Compound, Case, Theory, Remark, Result
amorphous indium gallium zinc oxide with an atomic ratio of In:Ga:Zn = 3:1:1, "O atom (bonded to 3 In and 1 Zn; to 4 In and 1 Zn without the defect; 2.92 Å from the defect) at an O vacancy (charge +2; the missing O was bonded to 2 In and 2 Zn; nearest metals Zn at 2.2 Å, Zn at 2.7 Å, In at 2.9 Å, Ga at 3.1 Å and Ga at 3.1 Å)", HSE06 on r2SCAN geometries, such values missed their lab check; a learned potential made the glass, NQCC C_Q for ¹⁷O 2.53 MHz
amorphous indium gallium zinc oxide with an atomic ratio of In:Ga:Zn = 1:1:4, "O atom (bonded to 2 In and 2 Zn; 3.09 Å from the defect) at an O vacancy holding one H (charge -1; as H on metal; the missing O was bonded to 1 In and 2 Zn; nearest metals Zn at 1.9 Å, Zn at 1.9 Å, In at 2.5 Å, Zn at 3.0 Å and Ga at 3.1 Å)", HSE06 on r2SCAN geometries, "such values missed their lab check; a learned potential made the glass; metals trap two of the electrons, and in HSE06 such forms are almost never as stable as charge +1; includes a lasting rearrangement of the glass", NQCC C_Q for ¹⁷O 2.32 MHz
amorphous In-Ga-Zn oxide (In:Ga:Zn = 2:1:2), "O atom (bonded to 1 In and 3 Zn; 3.80 Å from the defect) at interstitial H (charge +1; as a hydroxyl; nearest metals Ga at 2.4 Å, In at 2.4 Å, In at 2.7 Å, Zn at 2.8 Å and Zn at 3.0 Å)", r2SCAN, such values missed their lab check; a learned potential made the glass, NQCC C_Q for ¹⁷O 2.66 MHz; asymmetry parameter η of the electric field gradient tensor 0.77
amorphous indium gallium zinc oxide with an atomic ratio of In:Ga:Zn = 3:1:2, "O atom (bonded to 1 In, 1 Ga and 1 Zn at 1.83 to 2.04 Å), melt-quench model no. 5, without defects", HSE06 on r2SCAN geometries, such values missed their lab check; a learned potential made the glass, NQCC C_Q for ¹⁷O 4.17 MHz
low-density amorphous InGaZnO4 (4.75 g/cm³), "O atom (bonded to 3 In and 1 Zn; 3.35 Å from the defect) at interstitial H (charge -1; as a hydroxyl; nearest metals In at 2.7 Å, In at 2.8 Å, In at 2.8 Å, Ga at 2.8 Å and Ga at 2.9 Å)", r2SCAN, "such values missed their lab check; a learned potential made the glass; it may ionize in a larger cell; metals trap two of the electrons, and in HSE06 such forms are almost never as stable as charge +1; includes a lasting rearrangement of the glass; the sign means little, as η is near 1", NQCC C_Q for ¹⁷O 1.64 MHz; asymmetry parameter η of the electric field gradient tensor 0.97
amorphous In-Ga oxide (In:Ga = 3:1), "O atom (bonded to 2 In and 1 Ga; 3.97 Å from the defect) at interstitial H (charge -1; as H on metal; nearest metals In at 1.8 Å, In at 2.1 Å, In at 3.1 Å, In at 3.5 Å and In at 3.7 Å)", HSE06 on r2SCAN geometries, such values missed their lab check; a learned potential made the glass; usually not the lowest form at this charge, NQCC C_Q for ¹⁷O 6.33 MHz
amorphous indium gallium zinc oxide with an atomic ratio of In:Ga:Zn = 10:1:1, "O atom (bonded to 3 In at 2.05 to 2.15 Å), melt-quench model no. 2, without defects", r2SCAN, such values missed their lab check; a learned potential made the glass, NQCC C_Q for ¹⁷O 4.84 MHz; asymmetry parameter η of the electric field gradient tensor 0.53
non-crystalline In-Zn oxide of metal composition In:Zn = 5:1, "O atom (bonded to 3 In and 1 Zn at 1.96 to 2.42 Å), melt-quench model no. 1, without defects", LAK on r2SCAN geometries, such values missed their lab check; a learned potential made the glass, NQCC C_Q for ¹⁷O 2.82 MHz